Computed values

AuV<sub>8</sub> in No. 139 | PET-OMAD-S (machine-learned potential) | volume 13.4 Å³/atom
CrMg<sub>2</sub>N<sub>4</sub>Sr in No. 31, (110) facet, 8.8 Å thick layer | HISS | electron affinity 0.89 eV
HgZnSe2 in Cm, (010) surface, 8.3 Å film | r²SCAN+rVV10 (remark: doubtful: it includes the strain energy of another functional's geometry) | surface energy 0.39 J/m2
Ag<sub>4</sub>Cu in No. 87, (100) facet, 9.5 Å thick layer | r²SCAN+SOC (remark: doubtful: it includes the strain energy of another functional's geometry) | surface energy 1.19 J/m2
LaO<sub>6</sub>PbSb in No. 149, neutral O vacancy defect (VO), 27-atom simulation cell | r²SCANh | calculated widest gap near the Fermi level 2.798 eV | calculated gap between filled and empty levels 2.798 eV
La2RuNi3As4 in C222, Ga substituting for As (site 2 of 3), 1 in 12 | HISS | density of states within about 0.4 eV of the Fermi level 0.368 states/eV per atom
F<sub>6</sub>MgRh in No. 148 | EV93 | largest spin moment on one atom 0.698 μB
GeNiPd in No. 129 | PBEsol | density of states within about 0.4 eV of the Fermi level 0.224 states/eV per atom
MgAgAs-type LuPtSb | HSE06 | calculated widest gap near the Fermi level 0.440 eV | calculated gap between filled and empty levels 0.440 eV
YSc2ZrSb2 in I4mm, W substituting for Zr, 1 in 5 | r2SCAN | lattice constant a 4.260 Å | lattice constant c 15.95 Å | mean distance from the doped site to its 5 nearest neighbours 2.914 Å | change in volume per atom 0.368 %
InRh<sub>8</sub> in No. 139 | HSE06 | density of states within about 0.2 eV of the Fermi level 0.849 states/eV per atom
BaO<sub>14</sub>Sr<sub>5</sub>Ti<sub>4</sub> in No. 65 | SevenNet-0 (machine-learned potential) | volume 13.5 Å³/atom
BaO<sub>3</sub>Ti in No. 6, neutral O vacancy defect (VO) (next to 1 Ti), 30-atom simulation cell | PBEsol (remark: doubtful: the moment doesn't fit the electron count, so bands are partly filled on this k-mesh) | net spin moment of the cell 1.149 μB | largest spin moment on one atom 0.089 μB
Ag<sub>3</sub>Se<sub>4</sub>V in No. 215, neutral vanadium-on-Ag antisite defect, 32-atom cell, chemical potentials of the pure elements | r²SCAN+D3(BJ)-ATM | formation energy -1.06 eV
AgS<sub>2</sub>Y in No. 5, (100) facet, 10.0 Å thick layer | HSE06 | electron affinity 3.75 eV
LaMg<sub>4</sub>Zn<sub>8</sub> in No. 12, neutral Zn-on-Mg antisite defect (ZnMg) (site 1 of 2), 26-atom cell, chemical potentials of the pure elements | PBEsol | formation energy 0.06 eV
AuSnSbTe3 in P21/m, (010) surface, 8.6 Å film | vdW-DF2 | electron affinity 4.20 eV
Ag<sub>3</sub>Al<sub>4</sub>AuSr<sub>2</sub> in No. 115, neutral Sr interstitial (Sr<sub>i</sub>), 30-atom simulation cell | r²SCAN+SOC | density of states within about 0.4 eV of the Fermi level 0.405 states/eV per atom
C<sub>8</sub>MoNb<sub>2</sub>Ta<sub>5</sub> in No. 12, Bi at the Ta position (BiTa) (site 1 of 4), 1-in-10 replacement | PBEsol | substitution energy 7.70 eV
Cu3Au-type Pt<sub>3</sub>Sn, (111) facet, 11.6 Å thick layer | PBEsol | work function 5.26 eV
Pt5In in C2/m, (100) surface, 9.2 Å film | HSEsol | density of states within about 0.2 eV of the Fermi level 0.711 states/eV per atom
AcNaTe<sub>2</sub>, (11-20) slab, t<sub>film</sub> ≈ 9 Å, surface ∥ parent {110}_cubic, outermost Ac → La | HSE06 | calculated band gap 2.33 eV
N<sub>2</sub>OTaY in No. 62, (100) facet, 5.7 Å thick layer | HSE06 | ionization energy 5.30 eV
Ru2PtNi in R3m, (11-20) surface, 8.0 Å film | SOGGA | work function 4.73 eV
H<sub>4</sub>NiRb<sub>2</sub> in No. 139, (100) facet, 8.8 Å thick layer | GAM | electron affinity 2.13 eV
Pt<sub>5</sub>S<sub>4</sub>Se<sub>6</sub> in No. 156, neutral Se-on-Pt antisite defect (SePt) (site 2 of 5), 60-atom simulation cell | r²SCAN+D3(BJ) | mean outward shift of the defect site's first shell of neighbours 0.136 Å | largest shift of a host atom 0.171 Å
GeMnY in No. 129 | r2SCAN | density of states within about 0.2 eV of the Fermi level 0.425 states/eV per atom | spin polarisation near the Fermi level -42.07 % | largest spin moment on one atom 4.028 μB
NbTaW<sub>4</sub> in No. 164, Ti at the Ta position (TiTa), 1-in-6 replacement | r²SCAN+SOC (remark: doubtful: it includes the strain energy of another functional's geometry) | substitution energy 0.15 eV
GaInSe<sub>3</sub> in No. 36 | HSE06+D3(BJ) | mean electron effective mass 0.15 m_e
OPdSc<sub>3</sub> in No. 140, (100) facet, 6.0 Å thick layer | SevenNet-l3i5 (machine-learned potential) | surface energy 0.86 J/m2
YWN3 in Cmcm, neutral N vacancy (4-fold site), 30-atom cell, from the pure elements | TM (remark: doubtful: it includes the strain energy of another functional's geometry) | formation energy 3.20 eV
Ca<sub>3</sub>Ga<sub>4</sub>Si<sub>2</sub>, (110) slab, around 8 Å in thickness, indices relative to the ordered structure's axes, outermost Ca exchanged for Y | MS0 | density of states within about 0.2 eV of the Fermi level 0.308 states/eV per atom